Calculated properties

At the DFT-r2SCAN level, a CoPtCu$_2$(100) slab (I$\bar{4}$m2) (thickness t = 5.5 Å) shows a mean distance to the closest neighbouring atom of 2.569 angstrom, a slab thickness between the outermost nuclei of 3.726 angstrom and a shortest nearest-neighbor distance of 2.553 angstrom.
At the DFT-PBEsol level, a CeCrS$_3$(010) slab (Pnma) (thickness t = 5.6 Å) shows a mean distance to the closest neighbouring atom of 2.366 angstrom, a slab thickness between the outermost nuclei of 5.538 angstrom and a shortest nearest-neighbor distance of 2.220 angstrom.
At the DFT-HSE06 level, the (010) surface of K2HgCl4 (C2/m) (6.2 Å film) shows a mean distance to the closest neighbouring atom of 2.687 angstrom, a slab thickness between the outermost nuclei of 5.154 angstrom and a shortest nearest-neighbor distance of 2.371 angstrom.
According to DFT-r2SCAN, a PbO$_2$(110) slab (I4/m) (thickness t = 15.9 Å) has a mean distance to the closest neighbouring atom of 2.157 angstrom, a slab thickness between the outermost nuclei of 15.20 angstrom and a shortest nearest-neighbor distance of 2.114 angstrom.
According to DFT-r2SCAN, a BaAuO$_2$(11$\bar{2}$0) slab (P6$_3$/mmc) (thickness t = 4.2 Å) has a mean distance to the closest neighbouring atom of 2.054 angstrom, a slab thickness between the outermost nuclei of 2.031 angstrom and a shortest nearest-neighbor distance of 1.901 angstrom.
At the DFT-PBEsol level, the (11-20) surface of CsSrBr3 (R3c) (12.5 Å film) shows a mean distance to the closest neighbouring atom of 3.062 angstrom, a slab thickness between the outermost nuclei of 11.04 angstrom and a shortest nearest-neighbor distance of 2.885 angstrom.
At the DFT-PBEsol level, a (100)-oriented slab of ZrMnPt$_2$ (≈8 Å thick, Mn → Fe substitution at the outermost Mn sites) shows a mean distance to the closest neighbouring atom of 2.656 angstrom, a z$_{max}$ − z$_{min}$ of the atomic positions of 5.801 angstrom and a nearest-neighbour distance from a substitution site to the rest of the slab of 2.613 angstrom.
According to DFT-r2SCAN, a MgPtCuIn(110) slab (F$\bar{4}$3m) (thickness t = 4.5 Å) has a mean distance to the closest neighbouring atom of 2.632 angstrom, a slab thickness between the outermost nuclei of 2.774 angstrom and a shortest nearest-neighbor distance of 2.588 angstrom.
At the DFT-r2SCAN level, the (110) surface of RuRhZnSn (F-43m) (4.4 Å film) shows a mean distance to the closest neighbouring atom of 2.622 angstrom, a slab thickness between the outermost nuclei of 2.647 angstrom and a shortest nearest-neighbor distance of 2.585 angstrom.
According to DFT-r2SCAN, a B2 OsAl(110) slab (thickness t = 8.5 Å) has a mean distance to the closest neighbouring atom of 2.572 angstrom, a slab thickness between the outermost nuclei of 6.404 angstrom and a shortest nearest-neighbor distance of 2.561 angstrom.
At the DFT-r2SCAN level, a MgSc$_4$Al$_5$(110) slab (P4/mmm) (thickness t = 6.7 Å) shows a mean distance to the closest neighbouring atom of 2.896 angstrom, a slab thickness between the outermost nuclei of 5.327 angstrom and a shortest nearest-neighbor distance of 2.760 angstrom.
According to DFT-PBEsol, a NaCdPS$_4$(100) slab (I$\bar{4}$) (thickness t = 9.6 Å) has a mean distance to the closest neighbouring atom of 2.202 angstrom, a slab thickness between the outermost nuclei of 8.633 angstrom and a shortest nearest-neighbor distance of 1.975 angstrom.
According to DFT-HSE06, the (11-20) surface of SrCu2Se2 (P-3m1) (8.2 Å film) has a mean distance to the closest neighbouring atom of 2.544 angstrom, a slab thickness between the outermost nuclei of 6.461 angstrom and a shortest nearest-neighbor distance of 2.380 angstrom.
At the DFT-HSE06 level, the (100) surface of Ba2HfS2Se2 (I4/mmm) (7.4 Å film) shows a mean distance to the closest neighbouring atom of 2.743 angstrom, a slab thickness between the outermost nuclei of 5.337 angstrom and a shortest nearest-neighbor distance of 2.378 angstrom.
According to DFT-PBEsol, a (100)-oriented slab of Mg$_2$LaSnGe (≈9 Å thick, Mg → Al substitution at the outermost Mg sites) has a mean distance to the closest neighbouring atom of 2.785 angstrom, a z$_{max}$ − z$_{min}$ of the atomic positions of 7.324 angstrom and a nearest-neighbour distance from a substitution site to the rest of the slab of 2.540 angstrom.
According to DFT-r2SCAN, an Ag$_3$Zn$_3$Ga$_2$(010) slab (C2/m) (thickness t = 5.1 Å) has a mean distance to the closest neighbouring atom of 2.610 angstrom, a slab thickness between the outermost nuclei of 3.312 angstrom and a shortest nearest-neighbor distance of 2.554 angstrom.